* Ti10CuSb5 [I422, #97]: r²SCAN plasma energy 2.10 eV, Fermi-surface rms average of vF 2.17 ×10⁵ m/s, λ × ρ0 26.6 ×10⁻¹⁶ Ω m², min. plasma freq. 1.42 eV, largest principal plasma frequency 3.03 eV, resistivity scaling figure of merit ρλ for the best axis 14.0 ×10⁻¹⁶ Ω m²